DFT results

- cubic CoSi2 (Fm-3m, No. 225), γ-line for a rigid shift of 1/2[1-10] on the (111) plane, interplanar spacing at the slip plane 1.52 Å, 3% tensile strain normal to the slip plane, work against the constant normal stress included: DFT (r2SCAN) magnitude of the slip displacement vector 3.759 Å
- hexagonal Os (P6_3/mmc, No. 194), γ-line for a rigid shift of 1/3[-12-10] on the (10-10) plane, ε_⊥ = +3% (tension positive), energies as enthalpies at the resulting constant normal stress: DFT (r2SCAN) magnitude of the slip displacement vector 2.738 Å
- Ir3Ta (Pm-3m), slip by 1/2[1-10] on (111), between atomic planes 2.25 Å apart: DFT (r2SCAN) magnitude of the slip displacement vector 2.757 Å
- AlAs (F-43m), slip by 1/2[1-10] on (111), in the shuffle set, under 2% compressive biaxial strain in the plane: DFT (r2SCAN) magnitude of the slip displacement vector 3.935 Å
- hexagonal AlN (P6_3mc, No. 186), γ-line for a rigid shift of 1/3[2-1-10] on the (0001) plane, cut between bilayers, i.e. shuffle set: DFT (r2SCAN) magnitude of the slip displacement vector 3.107 Å
- cubic Mo (Im-3m, No. 229), shear displacement by [001] across the (110) plane: DFT (r2SCAN) magnitude of the slip displacement vector 3.151 Å
- Ga2O3 (C2/m), slip by [001] on (100), between atomic planes 1.82 Å apart, axes b < c < a: DFT (r2SCAN) magnitude of the slip displacement vector 5.809 Å
- cubic BAs (F-43m, No. 216), γ-line for a rigid shift of 1/6[11-2] on the (111) plane, glide set, p-type, free carriers 10×10²⁰ /cm³: DFT (r2SCAN) magnitude of the slip displacement vector 1.953 Å
- hexagonal BeO (P6_3mc, No. 186), γ-line for a rigid shift of 1/3[-12-10] on the (10-10) plane, interplanar spacing at the slip plane 1.54 Å, 2% biaxial tensile strain in the slip plane: DFT (r2SCAN) magnitude of the slip displacement vector 2.745 Å
- cubic TiC (Fm-3m, No. 225), γ-line for a rigid shift of 1/2[1-10] on the (110) plane, 3% out-of-plane compression, with work against the resulting constant stress counted in the energy: DFT (r2SCAN) magnitude of the slip displacement vector 3.060 Å
- hexagonal GaN (P6_3mc, No. 186), shear displacement by [0001] across the (10-10) plane, d = 1.84 Å between the atomic planes on either side of the cut: DFT (r2SCAN) magnitude of the slip displacement vector 5.184 Å
- cubic CdS (F-43m, No. 216), γ-line for a rigid shift of 1/6[11-2] on the (111) plane, glide set: DFT (r2SCAN) magnitude of the slip displacement vector 2.400 Å